crystal & space group & system & functional & result \\
\hline
Ta$_2$EuS$_4$ & Pmm2 & temperature: 300 & Boltzmann equation in PET-OMat, on a structure that the potential relaxed and DFT didn't & mean lattice thermal conductivity κ$_L$ at 300 K (BTE, machine learning potential) 11.09 W/(m K); lattice thermal conductivity along the most conductive direction at 300 K from the Boltzmann transport equation with a machine-learned potential 18.02 W/(m K); lattice thermal conductivity along the least conductive direction at 300 K (BTE, machine-learned potential) 5.45 W/(m K); lattice thermal conductivity anisotropy ratio κ$_{max}$/κ$_{min}$ at 300 K (BTE, machine-learned potential) 3.31; direction-averaged LTC in the isotopically pure limit at 300 K (MLP-based phonon BTE) 11.34 W/(m K); mean frequency-normalised phonon linewidth at 300 K from MLIP-based Boltzmann transport 0.38 % \\
DyNiCuSi2 & P4/nmm & - & r2SCAN meta-GGA & formation energy -0.77 eV per atom \\